DFT results

Ir4NbSn7 (Fd-3m), far pair; HSE06 (remark: doubtful); electronic density of states near the Fermi level (within about 0.4 eV): 0.306 states/eV per atom
ordered In0.375Al0.625N (Cm); HSE06; calculated largest Eg near the Fermi energy: 2.829 eV; calculated highest occupied to lowest unoccupied eigenvalue gap: 2.829 eV
B2 CoZr, neutral zirconium on the cobalt site, 32 atoms/cell; r2SCAN (remark: not the ground state); electronic density of states near the Fermi level (within about 0.4 eV): 0.700 states/eV per atom; spin polarization near the Fermi level: 39.23 %
wurtzite-stannite SnZnCu2S4; B3LYP (remark: doubtful); calculated largest Eg near the Fermi energy: 1.512 eV
WTi2Si2 (P4/mbm); HSE06; electronic density of states near the Fermi level (within about 0.4 eV): 0.323 states/eV per atom
Cu4Ti3Si2 (P-62m), neutral titanium on the copper site (9-fold site), 27 atoms/cell; vdW-DF2; electronic density of states near the Fermi level (within about 0.4 eV): 0.709 states/eV per atom
SnTiBa2O6 (Fm-3m), substitutional fluorine on the oxygen site, substitution level 1/24; r2SCAN; lattice parameter a: 8.161 angstrom; doped-site bond distance d_avg, averaged over the 2 nearest neighbours: 2.171 angstrom; volume change per atom: 1.090 %
RbO8 (P4/mmm), neutral hydrogen in an interstitial position, 36 atoms/cell; LDA; electronic density of states near the Fermi level (within about 0.4 eV): 0.382 states/eV per atom
Sn3Pt2S8Se2 (P3m1), neutral S vacancy (site 4 of 8), 60-atom cell, from the pure elements; r2SCAN+D3(BJ); E_f: 2.53 eV
IrB (P4/nmm); MACE-MPA-0 (machine-learned potential); mean atomic volume: 11.0 Å^3/atom
BiInPt2Ti2 (Fdd2), substitutional silver on the platinum site, substitution level 1/8; HSE06; calculated highest occupied to lowest unoccupied eigenvalue gap: 0.661 eV; cell spin magnetic moment: 1 μ_B; largest local magnetic moment (spin contribution): 0.911 μ_B
YB2C (Pbam), (100) surface, 13.4 Å film; LDA; electronic density of states near the Fermi level (within about 0.2 eV): 0.198 states/eV per atom
Y2CaSe4 (Imma), substitutional phosphorus on the selenium site (4-fold site), substitution level 1/32; optPBE-vdW; cell spin magnetic moment: 1.002 μ_B; largest local magnetic moment (spin contribution): 0.273 μ_B
Zn4FeSc (F-43m); PBEsol; electronic density of states near the Fermi level (within about 0.4 eV): 0.560 states/eV per atom; spin polarization near the Fermi level: -86.01 %; largest local magnetic moment (spin contribution): 1.712 μ_B
MnZn2WO6 (R3), neutral F interstitial, 40-atom cell; DD-r2SCANH (remark: not the ground state); calculated largest Eg near the Fermi energy: 1.871 eV; calculated highest occupied to lowest unoccupied eigenvalue gap: 1.871 eV; cell spin magnetic moment: 19 μ_B; largest local magnetic moment (spin contribution): 4.412 μ_B
B2CS (I-42d), (110) surface, 5.8 Å film; r2SCAN; specific surface energy: 1.64 J m-2